Compound; Symmetry; Case; Method; Remark; Result
gallium mononitride (GaN); -; defect pair of Al substituting for Ga and a H interstitial defect (Al_Ga–H_i), charge state +1; DFT-r2SCAN; such values missed their lab check; "initial-state N 1s BE shift vs. pristine bulk (one atom, 1.0 Å from defect center) 0.74 eV; initial-state N 1s core-level binding-energy shift relative to the perfect crystal, averaged over 2 atoms 2.3 Å from the defect center 0.17 eV; initial-state N 1s BE shift vs. pristine bulk (one atom, 2.7 Å from defect center) 0.05 eV; initial-state N 1s BE shift vs. pristine bulk (one atom, 2.8 Å from defect center) 0.61 eV; initial-state N 1s core-level binding-energy shift relative to the perfect crystal, averaged over 2 atoms 3.7 Å from the defect center 0.61 eV; initial-state N 1s BE shift vs. pristine bulk (one atom, 5.2 Å from defect center) 0.71 eV"
beta-Si3N4; P63/m; As on Si's site, charge -1; DFT-r2SCAN; such values missed their lab check; "initial-state N 1s core-level binding-energy shift relative to the perfect crystal, averaged over 3 atoms 1.7 Å from the defect center -0.38 eV; initial-state N 1s BE shift vs. pristine bulk (one atom, 2.6 Å from defect center) -2.91 eV; Si 2p BE(defective) − BE(pristine), initial state only, 4-atom mean for the lower-valued of 2 kinds of site at 2.9 Å from the defect centre -0.46 eV; mean Si 2p BE shift vs. defect-free bulk in the initial-state approximation (2 atoms 2.9 Å from the defect centre, higher-valued of 2 groups at this distance) -0.40 eV; initial-state N 1s BE shift vs. pristine bulk (one atom, 2.9 Å from defect center) -0.19 eV; initial-state Si 2p BE shift vs. pristine bulk (one atom, 3.6 Å from defect center) -1.49 eV"
h-boron nitride; P63/mmc; N vacancy (V_N), defect charge -1, lattice constants taken from experiment; DFT-r2SCAN; such values missed their lab check; "N 1s BE(defective) − BE(pristine), initial state only, 2-atom mean for the lower-valued of 2 kinds of site at 2.4 Å from the defect centre -1.06 eV; mean N 1s BE shift vs. defect-free bulk in the initial-state approximation (2 atoms 2.4 Å from the defect centre, higher-valued of 2 groups at this distance) -0.77 eV; initial-state N 1s core-level binding-energy shift relative to the perfect crystal, averaged over 2 atoms 2.5 Å from the defect center -1.09 eV; initial-state N 1s core-level binding-energy shift relative to the perfect crystal, averaged over 2 atoms 3.6 Å from the defect center -0.68 eV"
wurtzite AlN; P63mc; Si on Al's site next to interstitial N, charge 0; DFT-r2SCAN; such values missed their lab check; "initial-state N 1s BE shift vs. pristine bulk (one atom, 0.8 Å from defect center) 0.53 eV; initial-state N 1s BE shift vs. pristine bulk (one atom, 1.9 Å from defect center) 0.18 eV; initial-state N 1s BE shift vs. pristine bulk (one atom, 2.1 Å from defect center) 0.25 eV; initial-state N 1s core-level binding-energy shift relative to the perfect crystal, averaged over 2 atoms 2.2 Å from the defect center 0.81 eV; initial-state N 1s core-level binding-energy shift relative to the perfect crystal, averaged over 2 atoms 3.2 Å from the defect center -0.35 eV; initial-state N 1s BE shift vs. pristine bulk (one atom, 4.4 Å from defect center) -0.33 eV"